Calculated properties

| crystal | symmetry | method | remark | maximum zone-center phonon frequency (no LO-TO splitting) [cm⁻¹] |
|---|---|---|---|---|
| Mo4Ni3 | P6/mmm | EAM (force field) | without LO-TO splitting | 361 |
| Rh3 Ti1 | Pm-3m, cubic | PET-MAD-S 1.6 (machine-learned potential) | without LO-TO splitting | 221 |